Calculated properties

| formula | symmetry | case | method | result |
|---|---|---|---|---|
| NaLi2CrO4 | I-42m | - | GGA-PBEsol | mean density of states in a window of roughly ±0.2 eV centred on EF 0.527 states/eV per atom; spin polarization near EF 100 %; modulus of rigidity (Hill average) 24.86 GPa; E_VRH 64.75 GPa; second-order elastic constant C11 129.1 GPa; second-order elastic constant C12 37.02 GPa |
| HfTiSi | Pnma | (010) surface, 7.3 Å film | r2SCAN+SOC | mean density of states in a window of roughly ±0.2 eV centred on EF 0.985 states/eV per atom |
| GaIn2Sr4 (10-11) surface | R-3m | 14.3 Å thick layer | WC | mean density of states in a window of roughly ±0.2 eV centred on EF 1.013 states/eV per atom |
| TaAuAg | - | (110) film, about 8 Å thick, with Cu for the outermost Ag | HSE | mean density of states in a window of roughly ±0.2 eV centred on EF 0.476 states/eV per atom |